a-InGaZnO (In:Ga:Zn = 10:1:1), O atom (bonded to 4 In; 3.59 Å from the defect) at an O vacancy holding one H (charge +1; as H on metal; the missing O was bonded to 4 In; nearest metals In at 2.0 Å, In at 2.3 Å, In at 2.6 Å, In at 2.7 Å and Ga at 3.4 Å) by r²SCAN (remark: such values missed their lab check; a learned potential made the glass) => quadrupole coupling C_Q of ¹⁷O 2.33 MHz, field-gradient asymmetry η 0.71
reaction MoF* → Mo* + F* on Mo(321) precovered with 5.4 F per nm², 1.11 nm² cell by harmonic transition-state theory on r2SCAN+rVV10//rev-vdW-DF2 (remark: the same calculation in rev-vdW-DF2 missed its lab check on clean surfaces' barriers; the layer rearranges into a higher form than its reference, and a lower one may exist; may be too fast, as any rise to the separated fragments isn't counted) => log10 of the forward rate constant in s⁻¹ (200 °C) 5.9, log10 of the forward rate constant in s⁻¹ (300 °C) 7.0, log10 of the forward rate constant in s⁻¹ (400 °C) 7.8
amorphous InGaZnO4 (cooled at 270 K/ps), Ga atom (neighbours O at 1.82, 1.87 and 1.91 Å; H at 1.55 Å; nearest metal Ga at 3.12 Å; 1.55 Å from the defect) at an O vacancy holding one H (charge -1; as H on metal; the missing O was bonded to 1 In, 1 Ga and 2 Zn; nearest metals Ga at 1.9 Å, Zn at 2.4 Å, Zn at 2.5 Å, In at 2.9 Å and Ga at 3.4 Å) by LAK ΔSCF on r2SCAN geometries (remark: not checked against measurements; a learned potential made the glass; it may ionize in a larger cell; metals trap two of the electrons, and in HSE06 such forms are almost never as stable as charge +1; without the cell's charged background, about 0.2 eV higher per unit of positive charge) => core-level Ga 2p binding-energy shift (relative to its element's mean in the defect-free film) -0.01 eV
gaseous W(OH)4, name: tetrahydroxotungsten by PBE0-D3(BJ)//ωB97X-D3(BJ) => electronic energy of the triplet relative to the singlet 0.28 eV
Si-I, Y interstitial (Yᵢ), net spin 0 μB at charge +3 and 1 μB at charge +2 by HSE => transition level above valence band (+3/+2) 0.26 eV, transition level below conduction band (+3/+2) 0.88 eV
clean Ru(0001), reaction H2 → H* + H*, 1.01 nm² cell by r2SCAN+rVV10 => H-H distance at the transition state (a bond that the reaction breaks) 1.17 Å, lower bound on the transition state's imaginary frequency 720 cm-1, zero-point correction to the transition-state energy (relative to the separated reactants) 0.01 eV
reaction Ti(NH3)CpCl2* → Ti(HCl)(NH2)CpCl* on N/Ti-terminated TiN(100) by harmonic transition-state theory on r2SCAN+rVV10//rev-vdW-DF2 (remark: the same calculation in rev-vdW-DF2 missed its lab check on barriers; close to its periodic image, so may depend on the cell's size; only an estimate, as no saddle converged) => log10 of the backward rate constant in s⁻¹ (300 °C) 0.3
an isolated pair of neutral Ne and In atoms, lowest electronic state found, head-on collision, by centre-of-mass energy by scalar-relativistic ωB97M-V (remark: not checked against measurements) => distance of closest approach (at 1000 eV) 0.4956 Å, distance of closest approach (at 3000 eV) 0.3258 Å
loss of one H atom from adsorbed CH₃OH to the Rh(111) surface, leaving CH₂OH* and H*, at a CO precoverage of 9.9 per nm², 1.01 nm² cell by rev-vdW-DF2 (remark: this method missed its lab check on clean surfaces' barriers; the barrier may be too high, as the path starts above the reactants' lowest state; any barrier to entering the layer is left out) => energy of the transition state relative to the gas-phase reactant 0.20 eV
W at the Se site of a free-standing 2H-phase Janus WSSe monolayer by HSE => most stable charge with Fermi level in mid gap 0.00 e, highest stable charge 1 e, lowest stable charge -1 e
monoclinic (P21/c) HfO2 with La on 6.25% of the cation sites and compensating vacancies on 1.56% of the O sites, clamped to the polar phase's (001) plane at +2% biaxial strain, in its own lowest orientation, one quasi-random Hf30La2O63 cell by r2SCAN+rVV10 => effective coordination number of La 6.1, mean bond length of La 2.349 Å, effective coordination number of Hf 6.6, mean bond length of Hf 2.123 Å, effective coordination number of O 3.3, mean bond length of O 2.131 Å
wurtzite GaN (space group P6₃mc), Ti interstitial (Tiᵢ), in its lowest form at each charge by r²SCAN (remark: not checked against measurements) => relaxation volume (charge +2, Fermi level at the valence band top) 15.3 Å³, relaxation volume (charge +2, Fermi level at the conduction band bottom) 26.7 Å³, slope of the formation energy with tensile biaxial strain in the (001) plane (charge +2, Fermi level at the valence band top) -399 meV/%, slope of the formation energy with tensile strain under uniaxial stress along [100] (charge +2, Fermi level at the valence band top) -135 meV/%
transition state of the gas-phase abstraction Ir(MeCp)(chd) + O → Ir(cyclo[C(CH2)CHCHCHCH])(chd) + OH, triplet path; chd: 1,3-cyclohexadiene by ωB97X-D3(BJ) => magnitude of the imaginary frequency 945 cm-1, total Hirshfeld charge on the first reactant's atoms 0.13 e, net spin population on the first reactant's atoms 0.48
OH-terminated amorphous HfO₂ (6.7 OH nm⁻²), reaction SiMe2(nBu)(NMe2) → SiMe2(nBu)* + NMe2* (SiMe2(nBu)(NMe2) = butyl(dimethylamino)dimethylsilane), 1.19 nm² cell by HSE06-D3(BJ)//r2SCAN+rVV10 (remark: not checked against measurements; one patch of a glass that a learned potential made) => reaction energy (from the separated reactants to the adsorbed products) 0.09 eV
bare monoclinic WO3(001), ordered monolayer of the phosphonic acid C12H27O3P (R-PO(OH)2 → RPO3H* + H*, R = dodecyl, H* on a surface anion), 3.69 molecules per nm², 2 per cell by BEEF-vdW on rev-vdW-DF2 geometries (remark: this kind of calculation missed its lab check; such changes were mostly too negative; protons moved, so the layer isn't quite the equation's product) => change in work function on coating (the step in the vacuum level, with no band bending) -2.03 eV
clean (1̄11)-oriented slab of monoclinic ZrO₂, etch step *Zr + *OH + HF(g) → *Zr-F + H2O(g) (HF turning OH into H2O; once the site has reacted with 1 HF), 1.33 nm² cell by ωB97M-V//r2SCAN+rVV10 (remark: not checked against measurements; no saddle was found; the barrier from the intact adsorbed state is unknown) => overall barrier (largest rise from any state to a later one, desorption included) 0.69 eV
NCCHO* → CHCN* + O* on Cu(111) by optB88-vdW//rev-vdW-DF2 (remark: not checked against measurements) => reaction energy (each species adsorbed separately) 0.05 eV
SiH2(NHtBu)2 adsorbed on fluorinated α-Al2O3(0001), with 15.3 bridging F per nm², coverage 0.73 per nm², intact by HSE06-D3//r2SCAN+rVV10 (remark: not checked against measurements) => adsorption energy (negative if bound) -0.68 eV
Rh_2/α-cristobalite SiO₂(101) with 4.9 single Si–OH groups per nm², unreacted with the surface by rev-vdW-DF2 (remark: the same calculation in r2SCAN+rVV10 missed its lab check; rests on an intact structure that is metastable against reacting with the surface) => energy of the heaped or upright form less the flat-lying form 0.06 eV
gaseous NiS, name: nickel monosulfide by ωB97M-V//ωB97X-D3(BJ) (remark: not checked against measurements; a ground state's spin is unsure) => adiabatic electron affinity 1.88 eV
RuAl (space group Pm-3m), randomly placed interstitial H atoms, 11.8 per 100 lattice sites, atoms at rest, averaged over directions by LDA + Kubo-Greenwood on PBEsol geometries (remark: not checked against measurements) => residual resistivity 8.4 μΩ cm, residual resistivity per defect concentration 0.71 μΩ cm per % of sites
bare Co(0001), C atom (bonded to F and 2 C, and to 2 Co of the surface) of intact adsorbed hexafluorobutadiene, coverage 1.19 per nm² by RPBE ΔSCF on r2SCAN+rVV10 geometries (remark: not checked against measurements) => core-level C 1s binding-energy shift (relative to C bonded to 2 C and F in gaseous C4F6, after adding the adsorbate-free surface's work function) -2.67 eV
surface-bound TaF₃ on silicon-terminated TaSi₂(101̄2) by detailed balance with unit sticking on r2SCAN+rVV10//rev-vdW-DF2 (remark: the same calculation in rev-vdW-DF2 missed its lab check on binding energies; some starts fell apart, so it may be short-lived) => log10 of the desorption rate constant in s⁻¹ (200 °C) -18.6, log10 of the desorption rate constant in s⁻¹ (300 °C) -12.4, log10 of the desorption rate constant in s⁻¹ (400 °C) -8.1
an O vacancy near the interface of amorphous Al2O3 on amorphous In3GaZn2O8, 5.4 Å into the amorphous In3GaZn2O8 from interface 1, at a site bonded to 3 In + 1 Zn by TASK (remark: one site in one model; shallow levels aren't counted; a nearby site is lower; a lower state of another sort isn't counted; a lower structure may be missing) => stable charge with the Fermi level at the VBM of amorphous In3GaZn2O8 2 e, stable charge with the Fermi level at the CBM of amorphous In3GaZn2O8 0.00 e